{"compound": "Ba2TeSe3", "space_group": "Immm", "method": "r2SCAN+rVV10", "average atomic basin volume of barium from Bader analysis [Å^3]": 28.5, "average atomic basin volume of tellurium from Bader analysis [Å^3]": 32.9, "average atomic basin volume of selenium from Bader analysis [Å^3]": 36.4}
{"compound": "Na2H4TeO6", "space_group": "C2/c", "method": "r2SCAN+rVV10 shifted to the HSE06 gap", "direct absorption onset at α = 1 μm⁻¹ [eV]": 5.18, "calculated absorption threshold measured from the band-gap energy [eV]": 0.26, "direct absorption onset at α = 10 μm⁻¹ [eV]": 6.03, "coefficient of direct absorption for 589 nm light [per μm]": 0.00, "ideal PCE at 0.5 μm absorber thickness (direct transitions only) [%]": 0.0}
{"compound": "cubic Laves phase DyAl2", "method": "r2SCAN meta-GGA", "bulk modulus B0 [GPa]": 87}
{"compound": "Ni2In-type Rb2S", "method": "r2SCAN+rVV10", "K/μ": 2.18, "longitudinal acoustic velocity [km s⁻¹]": 3.16, "shear-wave speed cs [km s⁻¹]": 1.69, "average elastic wave velocity vm [km s⁻¹]": 1.88, "Debye characteristic temperature [K]": 177, "amorphous limit of the lattice thermal conductivity [W/mK]": 0.36}